Calculated properties

[r2SCAN ΔSCF] diamond (carbon), As substitutional (As_C), charge +1, atom: C with 3 C at 1.52 Å and 1 As at 1.77 Å, 1.8 Å from the defect (remark: such values missed their lab check; one k-point can split like atoms by about 0.3 eV): core-hole screening component of the carbon 1s XPS chemical shift vs. the defect-free crystal = -0.11 eV